Computed values

K₃Sb in #194 | PET-OMAD-S+D3(BJ) (machine-learned potential) | shear modulus (VRH average) 8.18 GPa | Young's modulus (Voigt–Reuss–Hill average) 20.62 GPa | elastic constant C11 29.91 GPa | elastic constant C12 11.64 GPa | elastic constant C13 3.45 GPa | elastic constant C33 32.63 GPa